1. methylated amorphous SiO2 (a model of SiOCH), with 2.8 Si-CH3 and 1.4 OH per nm², RuO4 adsorbed on a full inhibitor layer of acetic acid (bound by AcOH + OH* → C2H3O2* + H2O; 0.7 per nm²), 1.45 nm² cell: rev-vdW-DF2//r2SCAN+rVV10 (remark: not checked against measurements; one patch of a glass that a learned potential made; the slab may have a lower form) molecular ΔE_ads (negative for binding) -0.46 eV